compound  space group  system  functional  remark  result
Rb2SCl4Br2  #139  -  DFT-r2SCAN  -  hole conductivity effective mass (directional harmonic mean) 1.484 m0; G_Hill 8.60 GPa; isotropic Young's modulus in the Voigt–Reuss–Hill (VRH) scheme 21.70 GPa; single-crystal elastic constant C11 27.38 GPa; single-crystal elastic constant C12 6.83 GPa
Ru3Al4  #166  -  vdW-DF-C09  doubtful: it includes the strain energy of another functional's geometry  E_f -0.4 eV/atom
Gd3Pt2AuIn3  P-62m  -  DFT-r2SCAN  -  D(E) averaged from about 0.2 eV below to about 0.2 eV above E_F 0.519 states/eV per atom; near-E_F spin polarization -18.73 %; maximum local spin moment 7.124 μ_B
Fe5Co3  #139  -  DFT-HSE06  -  E_f -0.3 eV/atom
Sn2Pb7Si  #8  -  DFT-PBEsol  -  E_f 0.3 eV/atom
Mg5SSeTe3  #160  +1.2% uniaxial strain parallel to [1-100]  optB88-vdW  -  computed minimum direct band gap 1.802 eV
Ca2ZnSi  #225  -  DFT-PBEsol  -  incompressibility 45 GPa
La2Pd3CuGa4  P-4m2  -1.6% uniaxial strain along [100]  DFT-r2SCAN  -  cell parameter along the c axis 10.10 angstrom; crystal density 8.093 g/cc; average nearest-neighbor distance 2.669 angstrom; shortest Cu–X distance (X in the first shell) 2.495 angstrom; maximum distance from Cu to its first-shell neighbors 2.518 angstrom; mean transverse normal strain 0.565 %
cubic perovskite rubidium trifluorocadmate  -  -  DFT-PBEsol  -  computed E_gap 3.0 eV
As2SSe2  #166  at p = 4 GPa  CHGNet 0.3.0+D3(BJ) (machine-learned potential)  -  mean atomic volume 20 Å^3/atom
BaNb2O6  Pmma  +2.4% biaxial strain in the (001) plane  DFT-PBEsol  -  m_e* 0.63 m0
Co3Sb  #221  -  vdW-DF-cx  -  lowest q = 0 optical phonon frequency ν_opt (minus sign if imaginary) 154.5 cm^-1